Computed values

With hybrid DFT (HSE06), we obtain for RbPdUS3 (Cmcm, No. 63) a computed band gap of 1.09 eV.